Computed values

According to LDA, NaOH (Pbcm) (+1.5% biaxial strain in the (010) plane) (remark: doubtful: it relaxed to a cell whose proportions differ from the given one's by over 8%) has an electron band mass of 0.42 mₑ.
According to PET-OMat-S (machine-learned potential), Tl2CrMnCl6 (P4/mmm) (-1% [100] uniaxial strain) has an energy difference ΔE with respect to the unstrained lattice of 0.340 meV/atom and a uniaxial stress (tension positive) of -0.435 GPa.
At the revPBE level, MgGe3O4 (Amm2) (remark: doubtful: it includes the strain energy of another functional's geometry) shows an E_form of -1.3 eV per atom.
According to HSE06@PBE, YGa2N3 (Cm) has a calculated smallest valence-to-conduction band gap at the same k-point of 2.441 eV.